Computed values

According to r²SCAN+D3(BJ), F (I4/m, #87) (at 2 GPa) has an electron band mass of 2.67 m_e.
According to PET-OMat-S (machine-learned potential), Ta2Cu3 (I4/mmm, #139) has a cell volume per atom of 14.4 Å^3/atom.
At the LC-ωPBE level, Zn4AlGaO7 (P63/mmc) (+1.5% biaxial strain in the (0001) plane) shows a theoretical E_g of 8.75 eV.
According to DFT (LDA), InGa5Te3Se3 (Cm, #8) has a theoretical E_g of 0.84 eV.
At the WC level, Mg2ZrPbO6 (R3, #146) shows an electron band mass of 0.51 m_e.
At the TM level, HgSbAs (C2/m, #12) shows a DOS near E_F (about ±0.2 eV) of 0.339 states/eV per atom.
At the DFT-PBEsol level, Ba2Sc2Sn2O (I4/mmm, #139) shows a reflectivity R(λ = 589 nm) of 43.12 %, a k at 589 nm of 2.295, an optical constant n at 193 nm of 1.053, a k at 193 nm of 1.669 and a frequency of the lowest Γ-point optical mode (negative values denote imaginary frequencies) of 67.00 cm⁻¹.
At the sX-LDA level, CaNaAuGeS4 (C2) (-3% biaxial strain in the (010) plane) shows a theoretical direct band gap of 2.342 eV.